Computed values

Calculations on Zr0.35Hf0.25La0.25Ti0.15O1.88 glass with r²SCAN+rVV10 (remark: a learned potential made the glass) yield a specific mass of 6.40 g cm⁻³.
Calculations on indium zinc tin oxide glass (Zn/(In+Zn+Sn) = 0.19, Sn/(In+Zn+Sn) = 0.06) with r²SCAN+rVV10 (remark: a learned potential made the glass) yield a specific mass of 6.71 g cm⁻³.
Calculations on In0.71Sn0.18Al0.11O1.59 glass with r²SCAN+rVV10 (remark: a learned potential made the glass) yield a specific mass of 6.49 g cm⁻³.
With r²SCAN+rVV10, we obtain for amorphous Hf57Ta22Al21 oxide (remark: a learned potential made the glass) a gravimetric density of 8.151 g cm⁻³, an E-modulus of 133.542 GPa, an average cation coordination of 5.975, an average bond length d_avg of 2.035 Å and a formation energy per atom of -3.466 eV per atom.
With r²SCAN+rVV10, we obtain for Si0.61B0.2Ge0.19O1.9 glass (remark: a learned potential made the glass) a gravimetric density of 2.449 g cm⁻³, an E-modulus of 53.202 GPa, an average cation coordination of 3.797, an average bond length d_avg of 1.605 Å and a formation energy per atom of -2.643 eV per atom.
With r²SCAN+rVV10, we obtain for hafnium aluminum silicon zirconium oxynitride glass (Hf0.76Al0.14Si0.05Zr0.05O1.11N0.547) (remark: a learned potential made the glass) a specific mass of 8.73 g cm⁻³.
Calculations on Ta0.64Y0.31Ti0.05O2.17 glass with r²SCAN+rVV10 (remark: a learned potential made the glass) yield a specific mass of 6.89 g cm⁻³.
Calculations on amorphous Hf83Ti9Ta8 oxide with r²SCAN+rVV10 (remark: a learned potential made the glass) yield a specific mass of 8.93 g cm⁻³.
Calculations on silicon lanthanum strontium scandium oxynitride glass (Si0.67La0.14Sr0.14Sc0.05O1.24N0.35) with a learned potential yield a specific mass of 3.540 g cm⁻³, a number density of 71.173 atoms/nm³ and a mean coordination of the cations of 4.953.
With r²SCAN+rVV10, we obtain for Ti0.4Al0.33Hf0.27O1.83 glass (remark: a learned potential made the glass) a specific mass of 5.41 g cm⁻³.
Calculations on Hf0.54Si0.29La0.17O1.92 glass with r²SCAN+rVV10 (remark: a learned potential made the glass) yield a gravimetric density of 6.821 g cm⁻³, an E-modulus of 99.665 GPa, an average cation coordination of 5.707, an average bond length d_avg of 2.097 Å and a formation energy per atom of -3.519 eV per atom.
With r²SCAN+rVV10, we obtain for Te0.6As0.2S0.13Se0.07 glass (remark: a learned potential made the glass) a specific mass of 5.11 g cm⁻³.